{"formula": "ScCu3O3", "sg": "P2/c, monoclinic", "case": "non-spin-polarized", "xc": "r²SCAN", "volumetric mass density [g cm⁻³]": 5.54, "E_coh per atom [eV/atom]": 5.10}
{"formula": "Y4AgGa3", "sg": "Amm2", "xc": "r²SCAN", "magnetic moment [μB/atom]": 0.10}
{"formula": "SrLa2MnO6", "sg": "P21", "xc": "r²SCAN+U", "magnetic moment [μB/atom]": 0.00}
{"formula": "Sr4O2(SO4)S", "sg": "P1", "xc": "r²SCAN", "formation energy per atom [eV/atom]": -2.54}
{"formula": "ZnAl2TaS6", "sg": "P1", "xc": "r²SCAN+rVV10", "formation energy per atom [eV/atom]": -1.19}
{"formula": "CrNi2CuO6", "sg": "R3, rhombohedral", "xc": "r²SCAN+U", "formation energy per atom [eV/atom]": -1.25}
{"formula": "Sc2CaSi2", "sg": "Cmmm, orthorhombic", "xc": "r²SCAN", "atomic volume [A^3/atom]": 22.6}
{"formula": "Ti3Na2N4", "sg": "P-3m1, trigonal", "xc": "r²SCAN", "magnetic moment [μB/atom]": 0.00}
{"formula": "CrLu3Nd3SbTe", "sg": "P-6, hexagonal", "xc": "PBEsol", "bulk modulus K [GPa]": 60}
{"formula": "ZrScSrN3", "sg": "P21/m, monoclinic", "xc": "r²SCAN", "formation energy per atom [eV/atom]": -1.74}
{"formula": "SnSc2O4", "sg": "Pca21, orthorhombic", "xc": "r²SCAN+rVV10", "volumetric mass density [g cm⁻³]": 4.63, "E_hull (compound itself excluded from the hull) [meV atom⁻¹]": 71, "E_coh per atom [eV/atom]": 6.47}
{"formula": "ZnHfMoO6", "sg": "Pbcn", "xc": "r²SCAN", "formation energy per atom [eV/atom]": -2.52}